| formula | system | method | remark | result |
|---|---|---|---|---|
| (212)-oriented NiSi contact on (001)-oriented silicon, with sulfur substituted for silicon at the interface | 0.56×10¹⁴/cm² | r²SCAN | the contact is strongly strained; an idealized interface; this method failed its lab check | dopant segregation energy (interface minus Si bulk) -1.65 eV; ΔE_seg (NiSi bulk → interface) -1.16 eV |
| C54-TiSi₂(311) contact on Si(111) with Sb_Si at the interface | 1.3×10¹⁴/cm² | r²SCAN | the contact is strongly strained; the reference site may not be converged; an idealized interface; this method failed its lab check | dopant segregation energy (interface minus Si bulk) -0.86 eV; ΔE_seg from C54-TiSi₂ -0.51 eV; dopant transfer energy from bulk Si to bulk C54-TiSi₂ -0.35 eV |
| CoSi₂(111) contact to Si(111) in the type-A epitaxial orientation, with gallium substituted for silicon at the interface | 0.65×10¹⁴/cm² | r²SCAN | the contact is strongly strained; an idealized interface; this method failed its lab check | dopant segregation energy (interface minus Si bulk) -0.68 eV; ΔE_seg (CoSi₂ bulk → interface) -0.68 eV |
| (112̄0)-oriented Sc₃Si₅ contact on (001)-oriented silicon, with gallium substituted for silicon at the interface | 1.12×10¹⁴/cm² | HSE | the reference site may not be converged; a lone dopant may differ; an idealized interface; the same calculation in r2SCAN failed its lab check | dopant segregation energy (interface minus Si bulk) -1.22 eV; ΔE_seg (Sc₃Si₅ bulk → interface) -0.05 eV; transfer energy from bulk Si to bulk Sc₃Si₅ -1.17 eV |
| O in an interstitial site at the interface between TiN(001) and the Si(001) substrate | 1.35×10¹⁴/cm² | HSE | the contact is strongly strained; an idealized interface; the same calculation in r2SCAN failed its lab check | dopant segregation energy (interface minus Si bulk) -1.64 eV; ΔE_seg (TiN bulk → interface) -5.50 eV; transfer energy from bulk Si to bulk TiN 3.86 eV |
| Sb in place of Ge at the interface of TiGe2(010) on Ge(001) | 1.24×10¹⁴ per cm² | r²SCAN | the contact is strongly strained; the reference site may not be converged; an idealized interface; this method failed its lab check | dopant segregation energy (interface minus Ge bulk) -1.12 eV; ΔE_seg (TiGe₂ bulk → interface) -0.38 eV; transfer energy from bulk Ge to bulk TiGe₂ -0.74 eV |
| S substituting for N at the HfN(111)/GaN(0001) interface | 0.71×10¹⁴/cm² | r²SCAN | the reference site may not be converged; an idealized interface; this method failed its lab check on Si and Ge | ΔE_seg (GaN bulk → interface) -0.19 eV; ΔE_seg (HfN bulk → interface) -1.34 eV |
| Al_Si at the NiSi₂(110)/Si(110) interface | 1.59×10¹⁴/cm² | r²SCAN | the reference site may not be converged; an idealized interface; this method failed its lab check | dopant segregation energy (interface minus Si bulk) -1.87 eV; ΔE_seg (NiSi₂ bulk → interface) 0.05 eV; transfer energy from bulk Si to bulk NiSi₂ -1.92 eV |